First-principles data

A surface Hf atom (bonded to 6 O, and to N of the adsorbate; 1.0 Å below the adsorbate-free surface's top heavy atom) beside intact adsorbed N2H4 on bare monoclinic HfO2(001) (coverage 0.95 per nm²) was studied in HSE06 ΔSCF on r2SCAN+rVV10 geometries (remark: its lab check passed, but had no case like this; the surface is metastable, as it has a lower form; its calibration, in a metal, may not carry over; less sure for a transition metal in a compound), where its Hf 4f7/2 binding energy (referenced to the vacuum level of the adsorbate-free surface, calibrated to one measured line) equals 22.21 eV. A Hf atom (in a molecule with no bond to the surface; bonded to 2 Cl and 10 C) of intact adsorbed HfCp2Cl2 on silanol-terminated SiO2 (α-cristobalite, (101) face) with 4.9 single ≡Si–OH sites per nm² (coverage 0.61 per nm²) was studied in r2SCAN ΔSCF on r2SCAN+rVV10 geometries (remark: its lab check passed, but had no case like this; its calibration, in a metal, may not carry over; less sure for a transition metal in a compound), where its Hf 4f7/2 binding energy (referenced to the vacuum level of the adsorbate-free surface, calibrated to one measured line) equals 22.28 eV.